Al4InP2As3 (010) (Cm, no. 8), 4.0-Å-thick slab by PBEsol → ionization potential 5.69 eV